Calculated properties

When Mg substituting for Al at the Σ3 (111)[1-10] symmetric tilt grain boundary in CsCl-type RuAl (1.62 solute atoms per nm²) is calculated with DFT-r2SCAN, the shortest Mg-Ru distance is 2.70 Å, the shortest Mg-Al distance is 3.10 Å, the Bader charge of the Mg solute is 1.59 e and the expansion normal to the boundary, relative to the clean one is 0.02 Å.